In3Ga5P2As6 in R3m, -0.8% biaxial strain in the (0001) plane by DFT-r2SCAN -> lattice strain perpendicular to the (0001) planes 0.390 %
In3AlAs4 in P3m1, +1.5% biaxial strain in the (0001) plane by DFT-HSE06 -> lattice strain perpendicular to the (0001) planes -0.731 %
Zr3SSeTe4 in P3m1, -2% biaxial strain parallel to (0001) by r2SCAN+rVV10 -> lattice strain perpendicular to the (0001) planes 1.188 %
Na2LiRhH6 in P-3m1, +0.8% biaxial strain parallel to (0001) by DFT-HSE06 -> lattice strain perpendicular to the (0001) planes 0.139 %